DFT results

Compound, Space group, System, experiment, Functional, Result
Heusler MnCo2Si, Fm-3m, +1.2% biaxial strain in the (001) plane, "unstrained MnCo2Si (Heusler, Fm-3m): ordered moment 3.57 μB (for Mn)", HSE, density of states within about 0.2 eV of the Fermi level 0.214 states/eV per atom; spin polarisation near the Fermi level 58.94 %; largest spin moment on one atom 3.455 μB
Pt2In, P63/mmc, -, -, GGA-PBEsol, density of states within about 0.2 eV of the Fermi level 0.299 states/eV per atom
AuZn3, Pmm2, at the lattice parameters of AuAg3, -, r²SCAN, density of states within about 0.2 eV of the Fermi level 0.262 states/eV per atom
CdTa2Mo, P4/mmm, at the lattice parameters of CdZr2Mo, -, MS-B86bl, density of states within about 0.2 eV of the Fermi level 0.483 states/eV per atom